Calculations on a pair made of O-site S and Ga-site Fe (S_O–Fe_Ga) in monoclinic gallia (charge 0, spin 5/2, on the O site with 3 Ga at a mean 1.91 Å and the Ga site with 6 O at a mean 2.00 Å, about C1 symmetry, nucleus: Fe with 5 O at 1.94 to 2.15 Å and 1 S at 2.31 Å, part of the defect and with the most spin) with DD-PBE0 on HSE06 geometries (remark: transition-metal guests' couplings missed their lab check; the orbital term is left out, and may be large) yield an A_iso(⁵⁷Fe) of -20.4 MHz and a ⁵⁷Fe dipolar hyperfine parameter A_dip (A∥ = A_iso + 2A_dip) of -0.38 MHz.
Calculations on La-site Fe (Fe_La) in hexagonal lanthanum(III) oxide (charge +3, spin 2, about C1 symmetry, nucleus: Fe with 4 O at 1.70 to 1.73 Å, part of the defect and with the most spin) with DD-PBE0 on HSE06 geometries (remark: transition-metal guests' couplings missed their lab check; this charge is never the stable one; a lower, rearranged state exists; the orbital term is left out, and may be large) yield an A_iso(⁵⁷Fe) of -9.88 MHz and a ⁵⁷Fe dipolar hyperfine parameter A_dip (A∥ = A_iso + 2A_dip) of -1.35 MHz.
With DD-PBE0 on HSE06 geometries, we obtain for a pair made of Ga-site Fe and Ga-site Ca (Fe_Ga–Ca_Ga) in gallium(III) nitride (GaN) (charge -1, spin 5/2, about Cs symmetry, nucleus: Fe with 4 N at 1.89 to 2.00 Å, part of the defect and with the most spin) (remark: transition-metal guests' couplings missed their lab check; the orbital term is left out, and may be large) an A_iso(⁵⁷Fe) of -14.3 MHz and a ⁵⁷Fe dipolar hyperfine parameter A_dip (A∥ = A_iso + 2A_dip) of -0.31 MHz.
With r2SCAN on HSE06 geometries, we obtain for Y-site Fe (Fe_Y) in cubic yttrium(III) oxide (charge +1, spin 2, on the Y site with 6 O at a mean 2.28 Å, about Ci symmetry, nucleus: Fe with 6 O at 1.94 to 2.26 Å, part of the defect and with the most spin) (remark: transition-metal guests' couplings missed their lab check; the orbital term is left out, and may be large) an A_iso(⁵⁷Fe) of -9.82 MHz and a ⁵⁷Fe dipolar hyperfine parameter A_dip (A∥ = A_iso + 2A_dip) of 3.04 MHz.
With DFT-HSE06, we obtain for Fe on a lattice site (Fe_Ge) in germanium (Ge) (at the measured lattice, charge -2, spin 2, about D2d symmetry, nucleus: Fe with 4 Ge at 2.40 Å, part of the defect and with the most spin) (remark: transition-metal guests' couplings missed their lab check; the orbital term is left out, and may be large) an A_iso(⁵⁷Fe) of -6.40 MHz and a ⁵⁷Fe dipolar hyperfine parameter A_dip (A∥ = A_iso + 2A_dip) of -4.69 MHz.